Computed values

compound & case & theory & remark & Arrhenius activation energy of the reaction from the adsorbed state at 400 °C [eV] & log10 of the rate constant from the adsorbed state in s⁻¹ at 400 °C & log10 of the back-reaction rate constant in s⁻¹ at 400 °C & log10 of the fraction of impinging molecules that react at 400 °C \\
\hline
a-SiO$_{2}$ slab with 4.1 surface OH per nm² & reaction O-H* + MoCl5 → O-MoCl4* + HCl at a full inhibitor layer of dichlorodimethylsilane (bound by SiMe2Cl2 + H* → SiC2H6Cl* + HCl; 2.8 per nm²), less one molecule per cell,, supercell area 1.45 nm², p$_{gas}$ = 10 Pa & transition-state theory on HSE06-D3(BJ)//r²SCAN+rVV10 & not checked against measurements; one patch of a glass that a learned potential made; the slab has a lower form; with estimated vibrations & 0.87 & 5.1 & 6.0 & -6.2 \\